Within r²SCAN, Ca2Co4Ga5Ge (Cm) (middle pair) is found to have a DOS within ~0.4 eV of EF of 0.596 states/eV per atom and an E_int of the pair (< 0 for attraction) of -0.167 eV.

Within LDA, a P-for-B substitution in trigonal Ni₄LaB (P3̄1m, No. 162) (1 in every 6 substituted) is found to have a DOS within ~0.4 eV of EF of 0.589 states/eV per atom.

Within r²SCAN, a neutral Ag antisite on the Pd site in tetragonal Ag₂Pd₄La (I4/mmm, No. 139) (periodic cell with 28 atoms) is found to have a DOS within ~0.4 eV of EF of 0.361 states/eV per atom.

triclinic Sn₃Ge₈Si₃ (P1, No. 1) was studied in LDA, where its DOS within ~0.4 eV of EF equals 0.068 states/eV per atom.

A Se-for-N substitution (site 3 of 5) in triclinic Nb₄Hf₃C₂N₅ (P1, No. 1) (1 in every 10 substituted) was studied in HSE (remark: doubtful: the cells may differ in a second way, such as a distortion that only some of them made, so their differences needn't come from the stated change), where its DOS within ~0.4 eV of EF equals 0.213 states/eV per atom.

Within GGA-PBEsol, AuIn8Bi2 (C2/m) is found to have a DOS within ~0.4 eV of EF of 0.406 states/eV per atom.

A neutral Ca vacancy defect (site 2 of 2) in hexagonal PtCaAs (P6̄m2, No. 187) (periodic cell with 36 atoms) was studied in HSE (remark: doubtful), where its DOS within ~0.4 eV of EF equals 0.372 states/eV per atom.

Within GGA-PBEsol, a neutral Ru antisite on the Ge site in orthorhombic Ru₂YGeC (Cmcm, No. 63) (periodic cell with 30 atoms) is found to have a DOS within ~0.4 eV of EF of 0.504 states/eV per atom.

A Bi-for-Sb substitution in monoclinic SnVHf₁₀Sb₄ (C2, No. 5) (1 in every 8 substituted) was studied in rev-vdW-DF2, where its DOS within ~0.4 eV of EF equals 0.811 states/eV per atom.

orthorhombic Co₆Mn₄SiGe (Amm2, No. 38) was studied in r²SCAN, where its DOS within ~0.4 eV of EF equals 0.618 states/eV per atom, its spin polarization near the Fermi level equals 34.04 %, its maximum local spin moment equals 3.383 μ_B and its ΔH_mix relative to Mn₂Co₃Si (Cmmm) and Mn₂Co₃Ge (Cmmm) equals 3.456 meV/atom.

Within vdW-DF-C09, a neutral C vacancy defect in zirconium carbosulfide MAX phase (P6₃/mmc, No. 194) (periodic cell with 32 atoms) (remark: doubtful: the average over energy may be far from the value at the Fermi level itself, and can even change the other way) is found to have a DOS within ~0.4 eV of EF of 0.356 states/eV per atom.

A neutral Au antisite on the Ge site (site 1 of 3) in tetragonal Cu₃AuCa₂Ge₄ (P4̄m2, No. 115) (periodic cell with 30 atoms) was studied in r²SCAN+SOC, where its DOS within ~0.4 eV of EF equals 0.370 states/eV per atom.